## the reaction HCHO* → CH2* + O* on Rh(111) precovered with 1.9 (MeCp) per nm², 1.57 nm² cell
harmonic transition-state theory on optB88-vdW//rev-vdW-DF2 results
remark: the same calculation in rev-vdW-DF2 missed its lab check on clean surfaces' barriers
log10(k_1/s⁻¹), forward step, T = 200 °C: 2.8
log10(k_1/s⁻¹), forward step, T = 300 °C: 4.6
log10(k_1/s⁻¹), forward step, T = 400 °C: 6.0
log10 of the reverse reaction rate per site in s⁻¹ at unit coverages and 300 °C: 2.1